Calculations on gaseous RuI2 with PBE0-D3(BJ) (remark: spin-orbit coupling is treated only roughly) yield an energy of the broken-symmetry triplet relative to the quintet of 73.4 kJ/mol.